Simulation summary

According to r2SCAN meta-GGA, V_O near the a-HfO2/a-InGa3Zn2O8 interface (d = 0.1 Å from interface 2 into a-HfO2, first shell 2 Hf / 1 In / 1 Zn) (remark: one site in one model; shallow levels aren't counted; the defect moves or rebonds away from this site; a lower structure may be missing) has a thermodynamically stable charge state for all Fermi levels in the gap of amorphous InGa3Zn2O8 of 2 e.